DFT-r2SCAN run on SrIrAl4Ge2 in P4/mmm, no. 123, nonmagnetic calculation finished: E_f = -0.66 eV atom⁻¹
DFT-r2SCAN run on Ba2Hf2Ta13O32 in R-3, no spin finished: E_f = -3.10 eV atom⁻¹